formula  space group  system  functional  E_strained − E_unstrained [meV/atom]  avg. in-plane stress (+ = tension) [GPa]
8H-ZnS  P63mc  +1% equibiaxial strain in (0001)  SevenNet-l3i5 (machine-learned potential)  1.746  1.354